Calculated properties

Compound	System	Method	Remark	Binding energy (positive if bound) relative to interstitial H 5.7 Å into the amorphous Si3N4 (Fermi level at the CBM of Al0.25Ga0.75N) [eV]
an N dangling bond (backed by two Si) with added H near the interface of Si3N4 on the polar faces of Al0.25Ga0.75N	3.4 Å into the amorphous Si3N4 from interface 2, the N face, (000-1), of Al0.25Ga0.75N against Si3N4	r²SCAN	one site in one model; a lower structure may be missing; the defect moves or rebonds away from this site; not checked against measurements	0.07